According to TM, the (10-10) surface of Ca2Zn3Al (space group P63/mmc) (14.5 Å film) (remark: doubtful: it includes the strain energy of another functional's geometry) has an E_surf of 1.01 J m⁻².
According to PBEsol, trigonal NiPd2Sc3 (space group No. 164) has a formation energy from the elements of -0.75 eV per atom.
According to LDA, a neutral Mo vacancy (VMo) in orthorhombic Al2CuMo (space group No. 65) (32-atom simulation cell) has a DOS near EF (about ±0.4 eV) of 0.370 states/eV per atom.
According to r2SCAN, Ir on the Si site (IrSi) (site 1 of 3) in HP2-S2Si (space group No. 14) (1 of 12 replaced) has a substitutional energy of 3.07 eV.
At the HSE06 level, triclinic Al7As4P3 (space group No. 1) shows a calculated largest eigenvalue gap in the neighborhood of the Fermi level of 2.108 eV and a calculated energy of the lowest unoccupied state relative to the highest occupied state of 2.108 eV.
According to MACE-MPA-0+D3(BJ) (machine-learned potential), a neutral Zn vacancy (VZn) in orthorhombic MgS3Zn2 (space group No. 36) (48-site supercell, all Δμ = 0 relative to the elemental phases) has an E_form of 3.71 eV.
According to PBEsol+D3(BJ), Ge4SnSiN8 (space group R3m) (remark: doubtful: it includes the strain energy of another functional's geometry) has a mixing enthalpy with respect to R3m Ge2SiN4 and R3m Ge2SnN4 of 56.92 meV/atom.
At the r2SCAN level, the (001) surface of TiNb (space group P4/nmm) (19.3 Å film) shows a work function Φ of 3.35 eV.